Simulation summary

crystal  space group  case  method  remark  surface energy σ [J/m²]
Co2ZnSi (cobalt zinc silicide)  P4/mmm  (1 1 0) facet, 7.6 Å film  GGA-PBEsol  -  2.20
intermetallic Y2Cu6Al  P-3m1  (10-10) facet, 13.9 Å film  GGA-PBEsol  -  1.42
ZrPo  P6_3/mmc  (10-10) facet, 6.5 Å film  r2SCAN+SOC  doubtful: it includes the strain energy of another functional's geometry  0.16
La2ScTe2S2  I4/mmm  (1 0 0) facet, 11.9 Å film  MS-PBEl  doubtful: it includes the strain energy of another functional's geometry  0.37